Formula  Case  Method  Remark  Widening of the opening (mean in-plane move of the nearest atoms away from the guest) [Å]  Largest displacement of an atom of the sheet [Å]  Deformation energy of the sheet [eV]  Net spin moment [μB]  Size of the largest atomic moment that opposes the main one (in its PAW sphere) [μB]  Size of the largest atomic moment (in its PAW sphere) [μB]
one N2 molecule on free-standing graphene with a divacancy  at the transition state for passing through  r²SCAN+rVV10  bonds of the sheet break open; the gas bonds to the opening on its way, and may stay there; the molecule splits and forms again on the way; the molecule can also react with the sheet  0.27  0.46  1.27  0.00  0.44  0.45